r²SCAN run on Al at the coincidence interface of Rh(111) with TiN(001), substituting for Rh 3.3 Å from the interface plane, one solute atom per 1.00 nm², matched at 16:11 surface cells, rotated by 4.3°, TiN strained by 2.4% and -0.8% (remark: not checked against measurements; an idealized interface, with no sites tried inside the TiN) finished: segregation energy relative to a substitutional site in bulk Rh (negative = favorable segregation) = -0.14 eV
RPBE run on Pd at the Σ5 (210)[001] symmetric tilt grain boundary in fcc Rh, one solute atom per 0.81 nm² (remark: the same calculation in r2SCAN missed its lab check) finished: min E_seg vs. substitutional solute in bulk Rh (E_seg < 0: segregation favored) = -0.40 eV
PBEsol run on interfacial Ru at coincident Rh(111)/Ti(0001), one solute atom per 1.00 nm², matched at 16:13 surface cells, rotated by 13.9°, Ti strained by 1.6% and 1.6% (remark: not checked against measurements; an idealized interface, with no sites tried inside the Ti; a lower structure may exist) finished: min E_seg vs. substitutional solute in bulk Rh (E_seg < 0: segregation favored) = 0.10 eV
r²SCAN run on tantalum segregated at the Rh(111)∥N-terminated wz-AlN(000-1) coincidence interface, substituting on the most open Rh site, one solute atom per 0.75 nm², matched at 4:3 surface cells, rotated by 30°, AlN strained by -0.1% and -0.1% (remark: not checked against measurements; an idealized interface, with no sites tried inside the AlN) finished: segregation energy relative to a substitutional site in bulk Rh (negative = favorable segregation) = -0.69 eV
r²SCAN run on Co at the Rh(111)/TaN(0001) coincidence interface with N-terminated WC-type TaN, substituting for Rh 0.8 Å from the interface plane, one solute atom per 1.00 nm², matched at 16:13 surface cells, rotated by 13.9°, TaN strained by 1.5% and 1.5% (remark: not checked against measurements; an idealized interface, with no sites tried inside the TaN) finished: segregation energy relative to a substitutional site in bulk Rh (negative = favorable segregation) = -0.36 eV
r²SCAN run on Sn at the Rh(111)/β-Si3N4(0001) coincidence interface, substituting for Rh 0.9 Å from the interface plane, one solute atom per 1.56 nm², matched at 25:3 surface cells, rotated by 30°, Si3N4 strained by 2% and 2% (remark: not checked against measurements; an idealized interface, with no sites tried inside the Si3N4) finished: segregation energy relative to a substitutional site in bulk Rh (negative = favorable segregation) = -0.52 eV
RPBE run on Mo at the coincidence interface of Rh(111) with bcc Ta(110), one solute atom per 0.75 nm², matched at 6:5 surface cells, rotated by 19.5°, Ta strained by -0.4% and -2.4% (remark: not checked against measurements; an idealized interface, with no sites tried inside the Ta) finished: min E_seg vs. substitutional solute in bulk Rh (E_seg < 0: segregation favored) = 0.09 eV
PBEsol run on Ni at the Rh(111)/3C-SiC(111) coincidence interface with Si-terminated SiC, one solute atom per 0.75 nm², matched at 4:3 surface cells, rotated by 30°, SiC strained by 0.7% and 0.7% (remark: not checked against measurements; an idealized interface, with no sites tried inside the SiC) finished: min E_seg vs. substitutional solute in bulk Rh (E_seg < 0: segregation favored) = -0.10 eV